Task: estimate the HSE result for Cu on Zn's site next to F on O's site in wurtzite ZnO (P63mc) (charge +1, spin 1/2, about Cs symmetry, nucleus: Cu with 3 O at 1.87 to 1.90 Å, part of the defect and with the most spin) (remark: not checked against measurements).
Answer: ⁶³Cu quadrupole coupling constant C_Q 68.4 MHz and electric field gradient asymmetry parameter 0.41

Q: What does PBEsol on HSE06 geometries give for Cu(Si) in α-quartz SiO2 (P3221) (charge +1, spin 2, about C2 symmetry, nucleus: Cu with 4 O at 1.74 to 1.99 Å, part of the defect and with the most spin) (remark: not checked against measurements; a lower, rearranged state exists)?
A: The ⁶³Cu quadrupole coupling constant C_Q is 30.9 MHz.